Simulation summary

4H-SiC, Cl-Sc pair (Cl_C–Sc_Si), 4H polytype, charge -2, on the C site with 4 Si at 1.88 to 1.90 Å and the Si site with 4 C at 1.88 to 1.89 Å, atom: Si with 3 C at 1.85 to 1.86 Å and 3 Si at 2.43 to 2.51 Å, 2.6 Å from the defect / HSE06 ΔSCF on r2SCAN geometries (remark: such values missed their lab check; the frozen core may make Si's shifts 10 to 20% too large) / Si 2p XPS chemical shift vs. the equivalent site in the defect-free crystal -1.70 eV / ΔEB(Si 2p) relative to the perfect-crystal Si site average -1.68 eV
SiO₂/Si(110) stack, Si atom (bonded to 4 O at 1.59 to 1.63 Å; bonded to the added O; 4.3 Å into the amorphous SiO2 from the interface) at a Si dangling bond (backed by three O) with added OH (charge 0; 4.5 Å into the amorphous SiO2 from the interface) in a stack / PBEsol ΔSCF on HSE06 geometries (remark: atoms' shifts narrowly missed their lab check; one small model of the interface; the frozen core made Si's shifts 12% too large in test molecules; includes this model's interface dipole) / Si 2p BE shift (zero at the mean line inside defect-free Si) 3.11 eV / initial-state (IS) core-level shift ΔEIS of Si 2p, with the mean binding energy inside the defect-free silicon taken as zero 0.76 eV / contribution of final-state effects to ΔEB(Si 2p), measured from the mean EB inside the Si without the defect 2.35 eV
monoclinic HfO₂ (space group P2₁/c), Si-Si pair (Si_Hf–Si_Hf), charge -2, atom: Si with 4 O at 1.66 to 1.72 Å, part of the defect / r2SCAN ΔSCF (remark: such values missed their lab check; the frozen core may make Si's shifts 10 to 20% too large) / Si 2p XPS chemical shift vs. Si on the Hf site (q = 0) -0.68 eV / initial-state term of ΔEB(Si 2p) (reference: Si on the Hf site, defect charge 0) -0.59 eV / Si 2p XPS shift due to final-state effects (referenced to silicon substituting for hafnium in the 0 charge state) -0.09 eV
(112̄0) 4H-SiC with a nitrided SiO₂ dielectric, Si atom (bonded to 1 H at 1.43 Å and 3 O at 1.61 to 1.63 Å; bonded to the added H; 1.5 Å into the amorphous SiO2 from the interface) at interstitial H (charge -1; 2.4 Å into the amorphous SiO2 from the interface) in a stack / HSE06 ΔSCF (remark: atoms' shifts narrowly missed their lab check; one small model of the interface; the frozen core made Si's shifts 12% too large in test molecules) / Si 2p chemical shift relative to the same atom in the absence of the defect -0.62 eV